Computed values

Formula; Symmetry; System; Method; Result
Ba₂Bi₅As; Cm; -; GGA-PBEsol; "electronic DOS in a window of about ±0.4 eV centered on the Fermi energy 0.328 states/eV per atom; BaAs₃–BaBi₃ mixing energy (C2/m endmembers as reference) 35.33 meV atom⁻¹"
La₈SiGe₅; I-4; -; HSE; electronic DOS in a window of about ±0.4 eV centered on the Fermi energy 0.284 states/eV per atom
Nb₄SeS; Imma; -; r²SCAN; electronic DOS in a window of about ±0.4 eV centered on the Fermi energy 0.562 states/eV per atom
Ta₂Se; P4/nmm; Ge-on-Ta substitution (13-fold site), doped with 25% germanium; HSE06+D3(BJ); electronic DOS in a window of about ±0.4 eV centered on the Fermi energy 0.396 states/eV per atom
TaPd₅Ag₂; Fmmm; -; r²SCAN; electronic DOS in a window of about ±0.4 eV centered on the Fermi energy 0.401 states/eV per atom
α-Nb₃Br₈; -; -; LDA; electronic DOS in a window of about ±0.4 eV centered on the Fermi energy 0.255 states/eV per atom
In₂SnGeTe₄; P2/m; Bi-on-Te substitution (next to 2 Ge, 3 In and 1 Sn), doped with 6.25% bismuth; r²SCAN; electronic DOS in a window of about ±0.4 eV centered on the Fermi energy 0.389 states/eV per atom
Co4GaAl3; Pmmm; -; GGA-PBEsol; electronic DOS in a window of about ±0.4 eV centered on the Fermi energy 0.526 states/eV per atom
RuNi₃Si₈; Fmmm; neutral Ni vacancy (site 2 of 2), supercell of 24 atoms; optB88-vdW; electronic DOS in a window of about ±0.4 eV centered on the Fermi energy 0.269 states/eV per atom
alpha-Ti; P63/mmc; Sb substituting for Ti, 1 in 36; r²SCAN; electronic DOS in a window of about ±0.4 eV centered on the Fermi energy 1.151 states/eV per atom
Hf4SnC2Se; P-6m2; -; r2SCAN+SOC; electronic DOS in a window of about ±0.4 eV centered on the Fermi energy 0.280 states/eV per atom
D019 MoCo₃; -; Al-on-Mo substitution, doped with 16.7% aluminum; SOGGA; "electronic DOS in a window of about ±0.4 eV centered on the Fermi energy 1.005 states/eV per atom; net spin magnetic moment per cell 0.001 Bohr magnetons; largest on-site spin moment 0.000 Bohr magnetons"
Y₅Zr₃N₈; R-3m; neutral N vacancy (next to 3 Y and 3 Zr), supercell of 32 atoms; r²SCAN; electronic DOS in a window of about ±0.4 eV centered on the Fermi energy 0.232 states/eV per atom
4H(b)-TaSe₂; -; -; GGA-PBEsol; electronic DOS in a window of about ±0.4 eV centered on the Fermi energy 0.543 states/eV per atom
Y₄InS₂; P2₁/m; -; BEEF-vdW; electronic DOS in a window of about ±0.4 eV centered on the Fermi energy 0.643 states/eV per atom
Cs₂ZnF₅; P4/mmm; neutral F vacancy (6-fold site), supercell of 32 atoms; r2SCAN+SOC; electronic DOS in a window of about ±0.4 eV centered on the Fermi energy 0.465 states/eV per atom